1T-platinum disulfide, beryllium on the platinum site, 1/9 substitution
functional: vdW-DF3-opt1
ΔE_sub: 0.56 eV

CoCu3Sn6 (P21/c, no. 14)
functional: PET-OMat-S (machine-learned potential)
Voigt–Reuss–Hill shear modulus: 24.49 GPa
VRH-averaged elastic modulus E: 66.00 GPa
Hill-averaged Poisson ratio: 0.347
polycrystalline longitudinal elastic wave velocity v_l: 3.655 km/s
v_t (polycrystal): 1.768 km/s
Debye temperature derived from elastic moduli: 216.6 K

HfTe5 (Cmcm), Sc substituting for Hf, 1 in 6
functional: rev-vdW-DF2
remark: doubtful
ΔE_sub: -0.39 eV

Sc2HfIn3 (P4/mmm, no. 123), (101)-oriented surface, slab thickness = 6.1 Å
functional: r2SCAN meta-GGA
mean distance to the closest neighbouring atom: 2.998 Å
vertical distance between the film's topmost and bottommost nuclei: 5.188 Å
shortest interatomic distance d_min: 2.961 Å

AgCuAl3 (I4mm, no. 107), neutral copper antisite on the silver site, 45 atoms/cell
functional: GGA-PBEsol
remark: doubtful
mean density of states in a window of roughly ±0.4 eV centred on E_F: 0.324 states/eV per atom

CaPd4Ge2 (P42/mnm, no. 136), (001)-oriented surface, slab thickness = 7.7 Å
functional: r²SCAN-L
electron work function: 3.97 eV

ScAl2 (P63/mmc, no. 194), (10-10)-oriented surface, slab thickness = 13.8 Å
functional: GGA-PBEsol
surface energy σ: 1.47 J/m^2

WCo8 (I4/mmm), (001) surface, 7.0 Å film
functional: HSEsol
calculated electronic band gap: 0.00 eV

MgGa2 (P63/mmc, no. 194), (0001)-oriented surface, slab thickness = 3.4 Å
functional: HSE06 hybrid DFT
calculated electronic band gap: 0.00 eV

Ba3Cd4Au4 (Immm, no. 71)
functional: r2SCAN meta-GGA
atomic volume: 27.3 Å3/atom

Fe3PtNi4 (P-1, no. 2)
functional: r2SCAN meta-GGA
atomic volume: 11.7 Å3/atom

TaCu3Zn2 (P4/mmm, no. 123), neutral vacant zinc site, 24 atoms/cell
functional: SG4
mean density of states in a window of roughly ±0.4 eV centred on E_F: 0.479 states/eV per atom

BaLaMn2S5 (P4/mmm, no. 123)
functional: r2SCAN meta-GGA
remark: not the ground state
cell length a: 4.771 Å
lattice constant c: 9.153 Å

WRu12 (Im-3, no. 204)
functional: r2SCAN meta-GGA
mean density of states in a window of roughly ±0.4 eV centred on E_F: 1.083 states/eV per atom

YIr3B2 (P6/mmm, no. 191)
functional: PET-OMat-S (machine-learned potential)
bulk elastic modulus: 246 GPa

SrW2O6 (C2/m, no. 12), (010)-oriented surface, slab thickness = 4.4 Å
functional: r²SCAN+rVV10
ionisation energy: 6.58 eV